We ran DFT (PBE) on the (10-10) surface of AgHF2 (space group R-3m) (5.6 Å film) and found that its VBM depth below vacuum is 6.5 eV.